Calculated properties

Compound  Space group  Case  experiment  Functional  Remark  Result
monoclinic Ag2AuGaF6 (010)  C2/m  4.3 Å film  -  HSE06+BSE  -  binding energy Eb of the lowest-energy direct exciton 1.833 eV; energy of the first bright exciton 1.963 eV
trigonal In6Ga2Se7S  P3m1  neutral In self-interstitial, 48-atom cell, from the pure elements  -  mBEEF  doubtful: it includes the strain energy of another functional's geometry  energy of formation 2.02 eV
rutile RuO2 (110)  -  15.8 Å film  RuO2 (P42/mnm): work function 5 eV  HSEsol  -  work function φ 5.90 eV
orthorhombic BeZn2S3 (010)  Imm2  11.0 Å film  -  GGA-PBEsol  -  electron affinity (EA) 3.12 eV
rhombohedral Ta2AlC  R3m  -  -  SevenNet-l3i5 (machine-learned potential)  -  volume per atom 14.6 A^3/atom
trigonal RbMnO6I  P312  neutral Mn self-interstitial, 27-atom cell  -  r2SCAN meta-GGA  -  calculated largest Eg near the Fermi energy 0.715 eV; calculated energy separation between the highest filled and lowest empty states 0.715 eV
orthorhombic Pd6Al5  Immm  -  -  r2SCAN meta-GGA  -  volume per atom 14.8 A^3/atom
Sr2PtH6  Cmce  (110) surface, 7.7 Å film  -  N12-SX  -  calculated smallest valence-to-conduction band gap at the same k-point 2.980 eV
Ti2ZnN  P63/mmc  Au substituting for Ti, 6.25% Au  -  SOGGA  -  average DOS within approximately ±0.4 eV of the Fermi level 0.531 states/eV per atom
cubic Rb2MnHgCl6 (100)  Fm-3m  14.4 Å film  -  GGA-PBEsol  not the ground state  largest atomic spin magnetic moment 4.294 Bohr magnetons
orthorhombic Hf5ZrFeSn2  Amm2  -  -  vdW-DF3-opt1  -  average DOS within approximately ±0.4 eV of the Fermi level 0.919 states/eV per atom
Y2Pd4Sn  R-3m  (10-11) surface, 3.9 Å film  -  TM  doubtful: it includes the strain energy of another functional's geometry  γ_surf 1.77 J/m²